First-principles data

compound & system & functional & remark & ¹⁷O quadrupolar coupling constant C_Q [MHz] \\
\hline
amorphous InGaZnO4 of low density (5.53 g/cm³) & O atom (bonded to 1 Ga and 3 Zn; 3.91 Å from the defect) at interstitial H (charge +1; as a hydroxyl; nearest metals Ga at 2.3 Å, Zn at 2.6 Å, Zn at 2.9 Å, Zn at 3.6 Å and Zn at 3.6 Å) & HSE06 on r2SCAN geometries & such values missed their lab check; a learned potential made the glass; includes a lasting rearrangement of the glass & 1.91 \\
amorphous Ga-Zn mixed oxide with a molar Ga-to-Zn ratio of 5:1 & O atom (bonded to 2 Ga and 1 Zn; 2.64 Å from the defect) at interstitial H (charge -1; as H on metal; nearest metals Zn at 1.7 Å, Ga at 1.7 Å, Zn at 3.1 Å, Ga at 3.2 Å and Zn at 3.2 Å) & LAK on r2SCAN geometries & such values missed their lab check; a learned potential made the glass; usually not the lowest form at this charge; includes a lasting rearrangement of the glass & 5.69 \\
amorphous 1:1:2 indium-gallium-zinc oxide & O atom (bonded to 1 In and 2 Ga; 2.73 Å from the defect) at an O vacancy holding one H (charge +1; as H on metal; the missing O was bonded to 2 Ga and 1 Zn; nearest metals Ga at 1.7 Å, Ga at 1.9 Å, Zn at 2.0 Å, In at 3.2 Å and Zn at 3.4 Å) & LAK on r2SCAN geometries & such values missed their lab check; a learned potential made the glass & 5.87 \\
amorphous In-Zn mixed oxide with a molar In-to-Zn ratio of 5:1 & O atom (bonded to 3 In; 3.99 Å from the defect) at an O vacancy holding two H (charge 0; as two H on metals; the missing O was bonded to 3 In; nearest metals In at 2.0 Å, In at 2.1 Å, In at 2.3 Å, In at 2.8 Å and In at 3.3 Å) & LAK on r2SCAN geometries & such values missed their lab check; a learned potential made the glass & 4.86 \\